Pd2InO4 in I41/a by DFT-r2SCAN -> average Bader charge of Pd 1.03 e, average Bader charge of In 1.99 e, average Bader charge of O -1.01 e